DFT results

Calculations on pentakis(dimethylamido)tantalum adsorbed on amorphous Al2O3 with 7.2 OH per nm² (1.11 nm² cell, gas at 10 Pa) with transition-state theory on ωB97M-V//r2SCAN+rVV10 (remark: not checked against measurements; crowded by its periodic images; includes a rearrangement of the surface; one patch of a glass that a learned potential made; the slab has a lower form) yield a log10 θ_mol,eq (fractional, non-reactive) at 250 °C of -1.6.
With binary-encounter-Bethe (BEB) theory on Hartree-Fock orbitals with an ωB97M-V threshold, we obtain for gaseous SiMe3(OEt) (name: ethoxytrimethylsilane) (remark: not checked against measurements) a total electron-impact ionization cross section at 10 eV of 0.0372 Å², a total electron-impact ionization cross section at 12 eV of 0.336 Å², a total electron-impact ionization cross section at 15 eV of 1.50 Å², a total electron-impact ionization cross section at 20 eV of 5.61 Å², a total electron-impact ionization cross section at 30 eV of 11.8 Å² and a total electron-impact ionization cross section at 50 eV of 17.1 Å².
With LAK on r2SCAN geometries, we obtain for an O atom (bonded to 3 In and 1 Zn; 3.11 Å from the defect) at an O vacancy (charge +2; the missing O was bonded to 1 In and 2 Zn; nearest metals In at 2.4 Å, Zn at 2.4 Å, Zn at 2.7 Å, In at 3.6 Å and In at 3.7 Å) in amorphous indium-zinc oxide (5:1 In:Zn) (remark: such values missed their lab check; a learned potential made the glass) a C_Q(¹⁷O) of -1.82 MHz.
With ωB97M-V/C-PCM//B3LYP-D4, we obtain for H₂PO₄⁻-mediated Si–O bond scission in the SiO₂ model cluster Si(OSiH₃)F₂-OSiH₃ in water (second alternative to the lowest reaction path found, via an associative mechanism, 3 extra explicit waters, c(etchant) = 1 mol/L) (remark: this method missed its lab check) a ΔG‡ at 25 °C (maximum rise in G from the reactants or any prior minimum) of 50.5 kJ mol⁻¹.
Calculations on an O atom (bonded to 1 In and 3 Zn at 1.92 to 2.13 Å) in In-Ga-Zn oxide (amorphous, 1:3:6 metal atomic ratio) (defect-free, melt-quenched sample 4) with r2SCAN with semicore states (remark: such values missed their lab check; a learned potential made the glass) yield a C_Q(¹⁷O) of -3.22 MHz.
With r2SCAN+rVV10//rev-vdW-DF2, we obtain for NiCl₂* → NiCl* + Cl* on the Si-terminated NiSi₂(111) surface (remark: this method puts whole depositions too far uphill) a surface reaction energy ΔE, each adsorbate in its own cell of -1.12 eV.
With HSE06 on r2SCAN geometries, we obtain for a Ga atom (bonded to 4 O; 3.48 Å from the defect) at an O vacancy holding one H (charge -1; as H on metal; the missing O was bonded to 2 In and 1 Ga; nearest metals Zn at 1.7 Å, In at 2.0 Å, In at 2.5 Å, Zn at 3.0 Å and Ga at 3.5 Å) in a-InGaZnO₄ model prepared by cooling at 270 K/ps (remark: such values missed their lab check; a learned potential made the glass; it may ionize in a larger cell; metals trap two of the electrons, and in HSE06 such forms are almost never as stable as charge +1) a C_Q(⁷¹Ga) of 20.2 MHz.
Calculations on a Zn atom (bonded to 4 O; 3.13 Å from the defect) at an O vacancy (charge +2; the missing O was bonded to 2 Ga and 2 Zn; nearest metals Zn at 1.6 Å, Zn at 2.1 Å, Ga at 2.4 Å, Ga at 2.9 Å and Zn at 3.1 Å) in amorphous gallium-zinc oxide (1:2 Ga:Zn) with LAK on r2SCAN geometries (remark: such values missed their lab check; a learned potential made the glass; includes a lasting rearrangement of the glass) yield a ⁶⁷Zn quadrupolar coupling constant C_Q of -10.2 MHz.